Simulation summary

| Crystal | Symmetry | Case | Theory | Remark | Result |
|---|---|---|---|---|---|
| perovskite SrZrO3 with 1 substitutional Mg_Zr and 1 V_O in 8 formula units | - | lowest-energy config. found, stress = 0, SG P1, pseudocubic a ≤ b ≤ c | PBEsol on r2SCAN+rVV10 geometries | not checked against measurements | a-axis Born effective charge averaged over the Mg atoms 1.80 e; average Z*bb(Mg) 2.52 e; average Born effective charge of Mg along the c axis 2.54 e; a-axis Born effective charge averaged over the O atoms -2.63 e; average Z*bb(O) -2.68 e; average Born effective charge of O along the c axis -2.69 e |
| hexagonal boron nitride | - | Be–vacancy defect pair (Be_B–V_N), at the measured lattice, charge +1, spin 1/2, about Cs symmetry, nucleus: B with 3 N at 1.42 to 1.45 Å, 2.53 Å from the atom with the most spin | HSE06 | this charge is never the stable one; in a test radical the isotropic part was over 25% off the all-electron value | isotropic component of the boron-11 hyperfine interaction 25.3 MHz; A_dip(¹¹B) (A∥ = A_iso + 2A_dip) 1.58 MHz |
| elementary step N(CH3)3* → CH3N(CH2)CH3* + H* on D0₂₃-type ZrAl3(110) with Al termination | - | - | harmonic transition-state theory on optB88-vdW//rev-vdW-DF2 | the same calculation in rev-vdW-DF2 missed its lab check on barriers | decadic logarithm of the forward rate coefficient in s⁻¹ at 200 °C -1.6; decadic logarithm of the forward rate coefficient in s⁻¹ at 300 °C 0.9; decadic logarithm of the forward rate coefficient in s⁻¹ at 400 °C 2.7; log10 of the backward rate constant in site⁻¹ s⁻¹ at 300 °C and unit coverages -1.5; log10 of the reactive sticking coefficient at 300 °C -6.0 |
| GaN(10-10) (one OH per top Ga, one H per top N) after HF adsorption of 1.0 nm⁻² | - | removal of one surface atom as NH3(g), 0.99 nm² surface cell | r2SCAN+rVV10 | not checked against measurements; a rebuilt layer, which a real surface needn't reach; an upper bound | energy of removal at the most favourable site found, using surface ligands where any are needed 0.55 eV |
| amorphous InGaZnO_x (In/Ga/Zn molar ratio 2/3/1) | - | O atom (of a hydroxyl; neighbours Zn at 1.96 Å (which has 4 O), Zn at 2.13 Å (5 O); H at 0.970 Å; 0.97 Å from the defect) at interstitial H (charge -1; as a hydroxyl; nearest metals Zn at 2.3 Å, Zn at 2.4 Å, Ga at 2.5 Å, Ga at 2.6 Å and Zn at 2.7 Å) | HSE06 on r2SCAN geometries | such values missed their lab check; a learned potential made the glass; metals trap two of the electrons, and in HSE06 such forms are almost never as stable as charge +1 | ¹⁷O QCC (C_Q) -5.30 MHz; ηQ 0.75 |
| fluorinated monoclinic HfO2(-111) surface with 18.3 F atoms per nm² | - | one impact of a neutral 25 eV Xe atom, normal-incidence trajectory, lateral offset 1.14 Å from F (1.0 Å above top) and 1.30 Å from Hf (0.5 Å below top), T = 0 K, evaluated when the force on the projectile is greatest | RPBE on r2SCAN geometries | not checked against measurements; one trajectory, not a mean | relative potential energy (reference: substrate at rest, projectile far from the surface) 12.90 eV |
| amorphous gallium zinc oxide with an atomic Ga:Zn ratio of 5:1 | - | 12 non-hydroxyl O atoms (those within 4 Å of the defect) at interstitial H (charge +1; as a hydroxyl; nearest metals Ga at 2.3 Å, Zn at 2.3 Å, Ga at 2.6 Å, Ga at 2.7 Å and Ga at 2.8 Å) | r²SCAN | not checked against measurements; a learned potential made the glass; includes a lasting rearrangement of the glass; without the cell's charged background, about 0.2 eV higher per unit of positive charge | average initial-state O 1s core-level binding energy shift relative to the same atoms in the defect-free structure 0.07 eV |
| wurtzite AlN | P63mc | Ge on Al's site next to Si on Al's site, charge +1, spin 1/2, about Cs symmetry, nucleus: Si with 4 N at 1.72 to 1.80 Å, part of the defect, 3.22 Å from the atom with the most spin | PBEsol on HSE06 geometries | this charge is never the stable one | atomic spin population (Voronoi partitioning) 0.025 electrons |